Calculated properties

r²SCAN run on alpha-Np, (100)-oriented surface, outermost layer a half layer of Np, subsurface Np and, on the other side, outermost layer a half layer of Np, subsurface Np and Np finished: avg. surface energy γs = 2.33 J/m^2, directionally averaged mean tensile surface stress f = 3.5 N/m
r²SCAN run on PdPtZn (No. 6), (100)-oriented surface, outermost layer a half layer of Pd, subsurface Zn and Pd and, on the other side, outermost layer a half layer of Pd, subsurface Zn and Pt finished: avg. surface energy γs = 1.58 J/m^2, directionally averaged mean tensile surface stress f = 1.3 N/m
r²SCAN run on Ti₂Cu (No. 139), (101)-oriented surface, outermost layer Ti, subsurface Ti and, on the other side, outermost layer Cu, subsurface Ti finished: avg. surface energy γs = 2.37 J/m^2, directionally averaged mean tensile surface stress f = 2.3 N/m
r²SCAN run on Ge₃N₄ (No. 159), (11-20)-oriented surface, outermost layer a half layer of N, subsurface Ge finished: avg. surface energy γs = 2.03 J/m^2, occupied surface-state level above the bulk VBM = 1.05 eV, unoccupied surface-state depth (Ec − Ess) = 1.13 eV, directionally averaged mean tensile surface stress f = 1.4 N/m
r²SCAN run on MgCdGe₂P₄ (No. 82), (001)-oriented surface, outermost layer a half layer of CdGe, subsurface 2 P finished: avg. surface energy γs = 0.93 J/m^2, occupied surface-state level above the bulk VBM = 0.11 eV, unoccupied surface-state depth (Ec − Ess) = 1.13 eV, directionally averaged mean tensile surface stress f = 1.0 N/m
r²SCAN run on Sr₅AgGa₂ (No. 140), (101)-oriented surface, outermost layer Sr, subsurface Ag and, on the other side, outermost layer Ga, subsurface Sr and Sr finished: avg. surface energy γs = 0.58 J/m^2, directionally averaged mean tensile surface stress f = 0.1 N/m
r²SCAN run on Mn₅Sn₇ (No. 107), (110)-oriented surface, outermost layer Sn, subsurface 2 Sn and, on the other side, outermost layer 2 Mn, subsurface MnSn₃ finished: avg. surface energy γs = 0.78 J/m^2, directionally averaged mean tensile surface stress f = 0.3 N/m
r²SCAN run on ordered In₀.₅Al₀.₅N (No. 33), (110)-oriented surface, outermost layer In, subsurface N and, on the other side, outermost layer InN, subsurface InN finished: avg. surface energy γs = 1.89 J/m^2, occupied surface-state level above the bulk VBM = 0.37 eV, unoccupied surface-state depth (Ec − Ess) = 0.16 eV, directionally averaged mean tensile surface stress f = -0.4 N/m